Simulation summary

We ran r2SCAN+U shifted to the HSE06 gap on F<sub>7</sub>Tl<sub>2</sub>U (space group C2/c) and found that its long-wavelength refractive index is 1.74, its ion-clamped dielectric constant is 3.02, its index of refraction n for 589 nm light is 1.77, its long-wavelength refractive-index anisotropy is 0.040, its birefringence at 589 nm is 0.045 and its V-number is 31. We ran r2SCAN+rVV10 shifted to the HSE06 gap on FHNa<sub>2</sub>O (space group P2<sub>1</sub>/m) and found that its energy at which direct absorption first reaches 1 per micrometre is 5.72 eV, its theoretical excess of the optical onset over the energy gap is 0.09 eV, its energy at which direct absorption first reaches 10 per micrometre is 8.16 eV, its absorption coefficient at 589 nm from direct transitions is 0.00 per μm and its ideal solar cell efficiency for a 0.5 μm thick absorber with direct absorption only is 0.0 %. When BS<sub>4</sub>ScSr (space group P2<sub>1</sub>/m) is calculated with HSE06 hybrid DFT, the theoretical minimum direct energy gap is 2.48 eV and the theoretical energy gap including spin-orbit interaction is 2.24 eV. We ran r2SCAN shifted to the HSE06 gap on TlCuPuS3 (space group Cmcm) and found that its long-wavelength refractive index is 2.88, its ion-clamped dielectric constant is 8.32, its index of refraction n for 589 nm light is 3.62, its long-wavelength refractive-index anisotropy is 0.525, its birefringence at 589 nm is 1.516 and its energy at which direct absorption first reaches 1 per micrometre is 1.72 eV. We ran r2SCAN meta-GGA on CaPd6Ag5 (space group Immm) and found that its colour parameter L* is 77, its a* is 0.00, its CIELAB b* is 2 and its C* value in CIELAB color space is 2. When Co<sub>7</sub>Ge<sub>4</sub> (space group P-6m2) is calculated with r2SCAN meta-GGA, the largest spin magnetic moment in an atom-centered sphere is 1.87 μ_B and the energy of the most stable non-altermagnetic spin configuration with respect to the most stable altermagnetic one is -66 meV per magnetic atom. We ran r2SCAN meta-GGA on FeGe<sub>2</sub> (iron digermanide) (space group Fm-3m) and found that its density of states at the Fermi level is 0.53 per eV per atom. We ran r2SCAN+U on LiMoO<sub>6</sub>Sr<sub>3</sub> (space group C2/c) and found that its effective mass of holes at 4° to the a-axis is 5.7 m₀, its m*<sub>h</sub>,b is 8.7 m₀ and its hole effective mass at 4° from the c* axis is 22 m₀. When C16H16N2O10Zn (space group P1) is calculated with r2SCAN+rVV10 shifted to the HSE06 gap, the refractive index at 43° from [001] at a wavelength of 589 nm is 1.56, the RI at 589 nm (vibration direction 47° from a) is 1.82 and the principal refractive index at 589 nm (5° from b) is 1.87. We ran r2SCAN+rVV10 on IK<sub>2</sub>ORb (space group P4/mmm) and found that its m<sub>e</sub>* (DOS) is 0.35 m₀, its conduction band effective density of states N<sub>c</sub> at 300 K is 5.2e+18 cm⁻³, its E<sub>CB2</sub> − E<sub>CB1</sub> is 0.62 eV, its effective mass (holes) is 1.4 m₀, its density-of-states mass m<sub>d</sub>* for holes is 2.7 m₀ and its 300 K effective density of valence-band states N<sub>V</sub> is 1.1e+20 cm⁻³. We ran r2SCAN meta-GGA on Cr<sub>2</sub>FeV (space group F-43m) and found that its ħω_p (intraband, unscreened) is 3.57 eV, its lowest bulk plasmon energy is 15.95 eV, its solar-weighted absorptance of an optically thick sample is 42 %, its luminous transmittance T<sub>lum</sub> for a 10 nm thin film is 16 % and its average imaginary part of the interband relative permittivity (800–2500 nm) is 34. When C10H8MnO6 (space group C2/c) is calculated with r2SCAN+rVV10, the electron band mass is 7.30 m₀.